formula; space group; case; theory; remark; result
CuNiTh; Pmma, orthorhombic; neutral nickel vacancy (VNi); r²SCAN; -; vacancy-induced change in total magnetic moment 0.00 Bohr magnetons
Ti3C2N; Immm; -; RPA on RPBE's orbitals, for r2SCAN's lowest face; -; RPA surface energy 1.86 J m-2
orthorhombic lanthanum iron oxide; -; ion: O, by: vacancy, directions: 1; r2SCAN+U (on a learned potential's structures, which DFT didn't relax again where its forces were small, with any size correction from that potential's own relaxations); -; migration energy for vacancy-mediated O diffusion along the most favorable pathway 0.57 eV
Al2AsP; P-4m2, tetragonal; -; r²SCAN; -; "mean sound velocity (Debye average) 4.38 km s⁻¹; max. P-wave velocity VP over all directions 7.37 km s⁻¹; lowest elastic wave velocity along any direction 3.28 km s⁻¹; polycrystalline acoustic impedance 21.2 MRayl; Cahill minimum thermal conductivity κ_min at 300 K 0.92 W/(m K)"
CMgSc3; Pm-3m, cubic; -; r²SCAN; -; "shear modulus μ 65 GPa; Young modulus 157 GPa"
Ag2S; Cmcm; (010) surface; r2SCAN+rVV10; -; surface energy σ 0.5 J m-2
CdTe4Zn3; I-42m, tetragonal; -; HSE06+D3; -; calculated bandgap energy 2.2 eV
PbS8Zr4; R-3m, rhombohedral; -; HSE06; -; calculated bandgap energy 0.0 eV
GaSiTe; R-3m; -; HSE06+D3; -; calculated bandgap energy 0.9 eV
AuLaP2Zn; P3m1, trigonal; -; r²SCAN; -; "calculated density 7.38 g/cm^3; signed distance to the hull of all other phases (positive above) 36 meV/atom; cohesive energy Ec 3.97 eV per atom"
3R-silver indium oxide; -; -; r²SCAN; -; E_f -1.2 eV per atom
Zr3SnO8; Cmmm; -; r²SCAN; -; net spin moment 0.0 μ_B/atom
Ga2GeO5; P-1, triclinic; -; a fit to the RPA's screening (on r2SCAN's bands); -; range-separation parameter μ 1.45 Å⁻¹
Hf3N4Ti; R-3m, rhombohedral; dilute-limit W incorporation; r²SCAN; -; "W solution enthalpy 1.55 eV; enthalpy of solution of W at saturation 1.55 eV; change in crystal volume on incorporating a single tungsten impurity -2.6 Å^3"
Lu3Ni8Al; P63/mmc; (10-10) surface, no spin; r²SCAN; -; workfunction 3.6 eV
CNb3; Pmmn, orthorhombic; -; r2SCAN, Reuss's bound at 300 K; -; Reuss bulk modulus KR at 300 K (r2SCAN) 199.4 GPa
CoO8P2Sn; P2_1/m, monoclinic; -; r2SCAN+U; -; E_f -2.2 eV per atom
Ru5Ir; P-62m; -; r²SCAN; -; "calculated density 14.20 g/cm^3; signed distance to the hull of all other phases (positive above) 0 meV/atom; cohesive energy Ec 6.46 eV per atom; electronic density of states at the Fermi level N(EF) 0.72 per eV per atom"
Nb3Se4; P6_3/m, hexagonal; -; r²SCAN; -; "elongation of the Wulff shape 1.26; Wulff shape flatness 1; area fraction of the dominant facet family in the Wulff shape 57 %; area-weighted mean surface energy from the Wulff construction 0.67 J m-2; ΔEf (5 nm particle) -0.908 eV per atom; equilibrium morphology sphericity 0.93"
(114) Au3Pd4Zn surface; I4/mmm, tetragonal; -; RPBE; on (114), with the saddle 0.08 eV below the gas; RPBE energy barrier for dissociative chemisorption of H2S(g) 0.00 eV
caesium hexafluorobismuthate; R-3, rhombohedral; -; HSE06; -; calculated Eg^dir 5.56 eV
CdCu2S2SiTe2; Fmm2, orthorhombic; -; r²SCAN; -; net spin moment 0.0 μ_B/atom
Ca2GaNSn; P2_1/m, monoclinic; -; r2SCAN+rVV10; -; volume per atom 22 Å³/atom
Sr2Ga2F10·H2O; Cmce, orthorhombic; -; DD-r2SCANH with spin-orbit coupling; -; minimum direct energy gap less the fundamental gap with the dielectric-dependent hybrid DD-r²SCANH 0.00 eV